[GFN1-xTB (tight binding)] 8H-carborundum, (10-10)-plane biaxial strain: +1.5%: calculated band gap = 2.03 eV [expt.: unstrained SiC (8H, P63mc): band gap 2.86 eV (indirect, exciton gap)]
[r²SCAN] Zr2HfN3 [P-3m1], +1.2% uniaxial deformation along [11-20]: density of states within about 0.4 eV of the Fermi level = 0.315 states/eV per atom, energy relative to the unstrained cell = 1.779 meV/atom, uniaxial stress, positive in tension = 4.276 GPa
[HSE06] GdLuO3 [P3m1], on the lattice of LaLuO3: calculated band gap = 5.04 eV
[RPBE] GaSb [I-4m2], -2.25% uniaxial strain along [110]: lowest optical phonon at the zone centre (negative if imaginary) = 46.52 cm⁻¹